crystal	space group	system	method	remark	result
ordered K0.5Li0.5CuCl2	I222	-	mBEEF	-	hole mass (harmonic mean over directions) 1.589 m_e
Ti4N5 (titanium nitride)	I4/m	-	PET-OMAD-S (machine-learned potential)	-	volume 10 Å³/atom
MgSnAt4	C2/m	sheet, 2 layers	HISS+SOC	-	calculated band gap 1.8 eV
Y8Zn2In intermetallic	C2/m	(110) surface plane, 4.8 Å thick film	HSE06	doubtful: it includes the strain energy of another functional's geometry	surface energy 1.1 J/m2
YCu3P2 (yttrium copper phosphide)	C2/m	(001) surface plane, 12.7 Å thick film	PBEsol	-	density of states within about 0.2 eV of the Fermi level 0.202 states/eV per atom
CoNi2Si3	P21/m	-	HSE06	-	density of states within about 0.4 eV of the Fermi level 0.148 states/eV per atom
Pb3CdSnTe5	Cm	In substituting for Pb (site 2 of 3), 1 in 9	PBEsol	-	substitution energy 0.3 eV
TaCrGaC (tantalum chromium gallium carbide)	P-3m1	-	r2SCAN	-	calculated band gap 0.0 eV
NbMoN (niobium molybdenum nitride)	P4/nmm	-	PBEsol	-	density of states within about 0.4 eV of the Fermi level 0.324 states/eV per atom
ε-elemental iron	-	substitutional As atom, 1 out of 36	PBEsol+DMFT	-	largest lasting moment of a d shell in the paramagnet 1.728 μB; largest instantaneous moment of a d shell 2.392 μB
PH4Br (phosphonium bromide)	P4/nmm	neutral vacancy on the H sublattice, cell size N_atoms = 48	PBEsol0	-	calculated widest gap near the Fermi level 3.000 eV; calculated gap between filled and empty levels 2.465 eV; net spin moment of the cell 1 μB; largest spin moment on one atom 0.220 μB
La3GaSi (lanthanum gallium silicide)	P2_1/m	(010) surface plane, 9.7 Å thick film	MS-PBEl	doubtful: it includes the strain energy of another functional's geometry	surface energy 0.9 J/m2